[r²SCAN+U] kosmochlor (NaCrSi₂O₆): density = 3.59 g/cm^3, E_compound − E_competing phases = -37 meV per atom; vs expt.: density 3.6 g/cm³ (kosmochlor, given as specific gravity)
[r2SCAN meta-GGA] CrIr₃ intermetallic [Pm3̄m], (1 1 1) slab: surface energy γ = 2.65 J/m²
[r²SCAN+rVV10] SiPo [R3m]: density = 7.15 g/cm^3, E_compound − E_competing phases = 395 meV per atom, cohesive energy = 3.25 eV per atom, DOS(E_F) = 0.06 per eV per atom
[r2SCAN meta-GGA] titanium selenide (Ti₃Se) [Cmcm]: E_form = -0.70 eV per atom
[r2SCAN meta-GGA] lithium tin oxide (Li₆Sn₂O₇) [P1̄]: E_form = -2.04 eV per atom
[r2SCAN meta-GGA] strontium nickel hydride (Sr₃Ni₂H₉) [P3̄m1]: net magnetic moment μ = 0.00 μB per atom
[r²SCAN+rVV10] rock-salt BaTe [Fm-3m]: K_0 = 32 GPa; vs expt.: bulk modulus 34.1 GPa (298 K, isothermal)
[r2SCAN meta-GGA] Zr3S4 [Cmmm]: mean atomic volume = 19.7 Å^3/atom
[G0W0 with the Wannier-Mott model (from r²SCAN)] magnesium zinc phosphide (Mg₂ZnP₂) [P3m1] (remark: estimated for the indirect exciton, with the direct one at 2.36 eV, and with the binding by the Wannier-Mott model): calculated G0W0+BSE optical gap = 1.87 eV
[r2SCAN meta-GGA] sodium lithium zinc sulfide (NaLiZnS₂) [P3m1]: net magnetic moment μ = 0.00 μB per atom
[r²SCAN, for one domain at 0 K] lanthanum platinum antimonide (LaPtSb) [F4̄3m]: absolute c-axis piezoelectric strain coefficient d_33 = 0.0 pC/N
[r2SCAN meta-GGA] lithium iridium silicide (LiIr₂Si) [Fm3̄m], (3 3 1) slab: surface energy γ = 2.36 J/m²
[r2SCAN meta-GGA] scandium hafnium nitride (ScHf₅N₅) [C2/m]: K_0 = 240 GPa
[r2SCAN meta-GGA] BaGa2SiS6 [P1], (001) surface (remark: may be polar): surface energy γ = 0.52 J/m²
[r²SCAN+U] yttrium vanadium oxide (Y₅V₂O₁₂) [P1̄], (1 0 1̄) slab: surface energy γ = 0.98 J/m²
[r²SCAN+rVV10] bismuth indium oxide (BiInO₂) [R3̄m]: mean atomic volume = 16.6 Å^3/atom
[r²SCAN+U] nickel aluminum tungsten oxide (NiAlW₂O₈) [P2]: modulus of rigidity (G) = 94 GPa, E = 245 GPa
[r²SCAN+rVV10] As₄S₃ [Pnma], (1 1 1) slab: surface energy γ = 0.17 J/m²
[HSE06 hybrid DFT] rubidium selenide (RbSe₄) [Pbcm]: calculated band-gap energy = 1.53 eV
[r2SCAN meta-GGA] titanium aluminum silicide (Ti₂AlSi₃) [Amm2], (1 1 3) slab: surface energy γ = 1.72 J/m²
[r2SCAN meta-GGA] MgMnTe2 [P-4m2], (100) surface: surface energy γ = 0.40 J/m²
[the RPA on a reaction (on r²SCAN's orbitals)] BiSc(BO3)2 [R-3]: average discharge voltage to a 1.5 V cutoff vs. Li metal (RPA) = 2.49 V
[r2SCAN meta-GGA] Fe₁₅Pt intermetallic [Pm3̄m]: density = 8.94 g/cm^3, E_compound − E_competing phases = -3 meV per atom, cohesive energy = 4.80 eV per atom, DOS(E_F) = 0.65 per eV per atom
[r2SCAN meta-GGA] MnAl3 [I4/mmm], (110) surface: surface energy γ = 1.18 J/m²